DFT results

formula; symmetry; case; method; remark; result; experimental value
ReNbSi; P31m; germanium incorporated on the silicon sublattice (6-fold site), 1 in 9; AM05; doubtful: it includes the strain energy of another functional's geometry; substitution energy 1.17 eV; -
(100) CuAu surface; Pmmn; 4.2 Å film; GGA-PBE; -; density of states within about 0.2 eV of the Fermi level 0.341 states/eV per atom; -
PtSnS2Se2; Pm; sheet, 2 layers; DFT-LDA; doubtful; electron affinity 4.75 eV; -
AuHO2; Pmn21; sheet, 1 layer; HSE06@PBE; -; calculated band gap 2.98 eV; -
(11-20) Al7Cu surface; R-3m; 5.7 Å film; DFT-LDA; -; calculated band gap 0.00 eV; -
Pt6CoNiSi8; Cm; -; PET-OMat-S (machine-learned potential); -; "shear modulus (Hill average) 68.60 GPa; Young's modulus (Hill average) 182.1 GPa; highest zone-centre vibration of the computed cell 430.4 cm⁻¹; energy of mixing from Pt3NiSi4 and Pt3CoSi4 in the Cmc21 structure -0.146 meV/atom"; -
InScSi2O7; C2; zinc incorporated on the indium sublattice, 1 in 4; GGA-PBE; doubtful: it includes the strain energy of another functional's geometry; substitution energy 2.36 eV; -
(110) cubic indium mononitride surface; -; 14.3 Å film; HSE; -; calculated band gap 0.86 eV; bulk InN (zincblende, F-43m): band gap 0.61 eV (direct)